Crystal; Case; Functional; Result; measured
t-zirconium dioxide; +1.5% biaxial strain in the (001) plane; HSE06; calculated energy band gap 5.38 eV; unstrained ZrO2 (tetragonal, P42/nmc): band gap = 5.8 eV
zinc-blende aluminium phosphide; -; r²SCAN+D4; bulk modulus 93 GPa; bulk modulus = 95 GPa